Computed values

formula; symmetry; functional; remark; result
CdPt3; P4/mmm, no. 123; DFT-HSE06; -; "C13 179.2 GPa; C33 282.4 GPa; C44 73.32 GPa; Poisson's ratio (Hill) 0.363; aggregate compressional wave velocity VP 4.016 km s⁻¹; isotropic aggregate VS 1.860 km s⁻¹"
AgAcOSe; P4/nmm, no. 129; DFT (LDA); -; "C13 60.16 GPa; C33 87.16 GPa; C44 39.20 GPa; Poisson's ratio (Hill) 0.294; aggregate compressional wave velocity VP 3.826 km s⁻¹; isotropic aggregate VS 2.065 km s⁻¹"
Zn2CdMg2Se5; I-4m2, no. 119; DFT-PBEsol; -; "C13 46.87 GPa; C33 72.13 GPa; C44 25.98 GPa; Poisson's ratio (Hill) 0.343; aggregate compressional wave velocity VP 4.187 km s⁻¹; isotropic aggregate VS 2.046 km s⁻¹"
HfVS3Se; P3m1, no. 156; rVV10; -; "C13 12.13 GPa; C33 45.57 GPa; C44 11.68 GPa; largest local spin magnetic moment μ_spin 1.131 μ_B; Poisson's ratio (Hill) 0.250"
Hf3S5Se; R3, no. 146; rVV10; -; "C13 10.71 GPa; C33 41.64 GPa; C44 9.97 GPa; Poisson's ratio (Hill) 0.235"
Sr2PdSe; R-3m; DFT-PBEsol; -; "C13 31.20 GPa; C33 67.98 GPa; C44 29.94 GPa; Poisson's ratio (Hill) 0.276; aggregate compressional wave velocity VP 3.723 km s⁻¹; isotropic aggregate VS 2.072 km s⁻¹"
Y2OH4; R-3m; DFT-PBEsol; -; "C13 45.01 GPa; C33 198.6 GPa; C44 55.97 GPa; Poisson's ratio (Hill) 0.248; aggregate compressional wave velocity VP 6.359 km s⁻¹; isotropic aggregate VS 3.682 km s⁻¹"
Pb2Fe; I4/mcm, no. 140; DFT-r2SCAN; -; "C13 39.48 GPa; C33 111.2 GPa; C44 19.34 GPa; largest local spin magnetic moment μ_spin 3.054 μ_B; Poisson's ratio (Hill) 0.308; aggregate compressional wave velocity VP 2.880 km s⁻¹"
RbMgBiBr6; P312; DFT (LDA); doubtful: it relaxed to a cell whose proportions differ from the given one's by over 8%; "C13 13.14 GPa; C33 11.82 GPa; C44 7.80 GPa; Poisson's ratio (Hill) 0.345; aggregate compressional wave velocity VP 2.292 km s⁻¹; isotropic aggregate VS 1.116 km s⁻¹"
Al3CuAs2Se2; P-4m2, no. 115; DFT (LDA); -; "C13 61.56 GPa; C33 106.9 GPa; C44 45.30 GPa; Poisson's ratio (Hill) 0.303; aggregate compressional wave velocity VP 5.346 km s⁻¹; isotropic aggregate VS 2.842 km s⁻¹"
LiRh2Ti; P4/mmm, no. 123; DFT-PBEsol; -; "C13 92.71 GPa; C33 245.6 GPa; C44 59.02 GPa; free-carrier plasma energy averaged over all directions 5.528 eV; in-plane Drude plasma frequency 5.501 eV; c-axis Drude plasma frequency 5.582 eV"
RuPtNi2Ge2; P4mm; DFT-PBEsol; -; "C13 183.6 GPa; C33 340.4 GPa; C44 46.94 GPa; largest local spin magnetic moment μ_spin 0.161 μ_B; free-carrier plasma energy averaged over all directions 2.595 eV; in-plane Drude plasma frequency 2.435 eV"
W3Mo; P4/mmm; DFT-PBEsol; -; "C13 203.8 GPa; C33 535.9 GPa; C44 139.4 GPa; Poisson's ratio (Hill) 0.295; aggregate compressional wave velocity VP 5.465 km s⁻¹; isotropic aggregate VS 2.947 km s⁻¹"
ordered SrSe0.8Te0.2; I4/m, no. 87; DFT-HSE06; -; "C13 14.75 GPa; C33 93.74 GPa; C44 20.80 GPa; Poisson's ratio (Hill) 0.231; aggregate compressional wave velocity VP 4.128 km s⁻¹; isotropic aggregate VS 2.442 km s⁻¹"
Zn2MgSe3; P-4m2, no. 115; DFT-PBEsol; -; "C13 48.74 GPa; C33 79.81 GPa; C44 29.06 GPa; Poisson's ratio (Hill) 0.329; aggregate compressional wave velocity VP 4.385 km s⁻¹; isotropic aggregate VS 2.213 km s⁻¹"
BaNiCu2; R3m; DFT-HSE06; -; "C13 18.25 GPa; C33 92.56 GPa; C44 8.13 GPa; Poisson's ratio (Hill) 0.329"
Al3Y4N7; R3m, no. 160; DFT-r2SCAN; -; "C13 91.30 GPa; C33 429.8 GPa; C44 117.4 GPa; Poisson's ratio (Hill) 0.287; aggregate compressional wave velocity VP 7.766 km s⁻¹; isotropic aggregate VS 4.243 km s⁻¹"
PdMoZr2; P4/mmm, no. 123; DFT-PBEsol; -; "C13 109.2 GPa; C33 235.4 GPa; C44 41.98 GPa; Poisson's ratio (Hill) 0.355; aggregate compressional wave velocity VP 5.038 km s⁻¹; isotropic aggregate VS 2.386 km s⁻¹"
Mo2WAl; P4/mmm; DFT (LDA); -; "C13 214.6 GPa; C33 294.4 GPa; C44 88.14 GPa; Poisson's ratio (Hill) 0.358; aggregate compressional wave velocity VP 5.524 km s⁻¹; isotropic aggregate VS 2.599 km s⁻¹"
AuFePd2; P4/mmm, no. 123; DFT-HSE06; doubtful: it relaxed to a cell whose proportions differ from the given one's by over 8%; "C13 141.6 GPa; C33 197.6 GPa; C44 51.65 GPa; largest local spin magnetic moment μ_spin 3.711 μ_B; Poisson's ratio (Hill) 0.376; aggregate compressional wave velocity VP 4.118 km s⁻¹"
Al2Ga3InP6; P3m1, no. 156; DFT-PBEsol; -; "C13 39.72 GPa; C33 174.0 GPa; C44 35.80 GPa; Poisson's ratio (Hill) 0.269; Vickers hardness predicted by an empirical model 6.724 GPa; aggregate compressional wave velocity VP 6.164 km s⁻¹"
KIrSe2; R3m; DFT-PBEsol; -; "C13 35.49 GPa; C33 75.73 GPa; C44 25.23 GPa; Poisson's ratio (Hill) 0.279; aggregate compressional wave velocity VP 3.836 km s⁻¹; isotropic aggregate VS 2.123 km s⁻¹"
PbFe3Sb2; P-6m2, no. 187; DFT-PBEsol; -; "C13 48.98 GPa; C33 139.1 GPa; C44 45.00 GPa; largest local spin magnetic moment μ_spin 2.200 μ_B; Poisson's ratio (Hill) 0.284; aggregate compressional wave velocity VP 3.988 km s⁻¹"
Pb2SrTe3; P-3m1, no. 164; DFT-PBEsol; -; "C13 32.94 GPa; C33 60.72 GPa; C44 38.36 GPa; Poisson's ratio (Hill) 0.262; aggregate compressional wave velocity VP 3.204 km s⁻¹; isotropic aggregate VS 1.820 km s⁻¹"
AgNi2Pt3; P4/mmm, no. 123; DFT-PBEsol; -; "C13 185.3 GPa; C33 273.1 GPa; C44 95.20 GPa; largest local spin magnetic moment μ_spin 0.712 μ_B; Poisson's ratio (Hill) 0.341; aggregate compressional wave velocity VP 4.522 km s⁻¹"
Ga2ZnLa; R-3m, no. 166; DFT-PBEsol; -; "C13 48.22 GPa; C33 103.2 GPa; C44 58.93 GPa; free-carrier plasma energy averaged over all directions 4.093 eV; in-plane Drude plasma frequency 4.139 eV; c-axis Drude plasma frequency 3.997 eV"
ZnPb3S3Te; R3m, no. 160; DFT-PBEsol; -; "C13 22.50 GPa; C33 35.42 GPa; C44 13.82 GPa; Poisson's ratio (Hill) 0.335; aggregate compressional wave velocity VP 2.835 km s⁻¹; isotropic aggregate VS 1.412 km s⁻¹"
AlAuNi2; P4/mmm, no. 123; DFT-HSE06; -; "C13 151.7 GPa; C33 257.2 GPa; C44 125.8 GPa; Poisson's ratio (Hill) 0.291; aggregate compressional wave velocity VP 5.210 km s⁻¹; isotropic aggregate VS 2.829 km s⁻¹"
Ti4Pt4PbSi3; I-42m; DFT-PBEsol; -; "C13 135.1 GPa; C33 233.2 GPa; C44 83.60 GPa; Poisson's ratio (Hill) 0.322; aggregate compressional wave velocity VP 5.066 km s⁻¹; isotropic aggregate VS 2.596 km s⁻¹"
AuNa5O2Te; P4/mmm, no. 123; DFT-PBEsol; -; "C13 22.83 GPa; C33 74.18 GPa; C44 8.69 GPa; aggregate compressional wave velocity VP 3.617 km s⁻¹"
Cd4SSe2Te; P-4m2, no. 115; DFT-PBEsol; -; "C13 44.88 GPa; C33 60.46 GPa; C44 21.40 GPa; Poisson's ratio (Hill) 0.364; aggregate compressional wave velocity VP 3.583 km s⁻¹; isotropic aggregate VS 1.659 km s⁻¹"
Al2Ga4P5Sb; P3m1, no. 156; DFT-HSE06; -; "C13 35.20 GPa; C33 181.4 GPa; C44 39.11 GPa; Poisson's ratio (Hill) 0.246; Vickers hardness predicted by an empirical model 7.370 GPa; aggregate compressional wave velocity VP 6.117 km s⁻¹"